First-principles data

## aluminate sodalite Cd4Al6O12Te, temperature: 300
Boltzmann equation in r2SCAN results
mean width of the phonons, as a share of their frequency, at 300 K by the Boltzmann equation in r2SCAN: 1.3 %

## beta-K2SO4-type Cs2SeO4, temperature: 300
Boltzmann equation in r2SCAN results
mean width of the phonons, as a share of their frequency, at 300 K by the Boltzmann equation in r2SCAN: 23.9 %

## NaLiBeF4 in R-3, temperature: 300
Boltzmann equation in r2SCAN results
mean width of the phonons, as a share of their frequency, at 300 K by the Boltzmann equation in r2SCAN: 8.2 %

## Li2Se2 in P63/mmc, temperature: 300, grain: 50
Boltzmann equation in r2SCAN+rVV10 results
mean width of the phonons, as a share of their frequency, at 300 K by the Boltzmann equation in r2SCAN: 17.5 %

## K2TeO3 in P-3, temperature: 300
Boltzmann equation in r2SCAN results
mean width of the phonons, as a share of their frequency, at 300 K by the Boltzmann equation in r2SCAN: 8.3 %

## Rb2PoO3 in P-3, temperature: 300
Boltzmann equation in r2SCAN results
mean width of the phonons, as a share of their frequency, at 300 K by the Boltzmann equation in r2SCAN: 9.9 %